Computed values

## germanium interstitial in amorphous W$_{4}$N, relaxation started from the biggest holes in the network, averaged over sites
PBEsol on r²SCAN geometries results
remark: the same calculation in r2SCAN missed its lab check; a learned potential made the glass; some hops end in hardly any well; other atoms move most in some hops; single hops understate the barrier to diffusion
barrier of the easiest single hop: 2.04 eV
solution energy at the easiest hop's saddle (against bulk Ge): 2.36 eV